First-principles data

compound; case; method; surface formation energy [J m⁻²]
pyrite PdSe₂; (100) face, 6.2 Å thick; MACE-MPA-0 (machine-learned potential); 0.2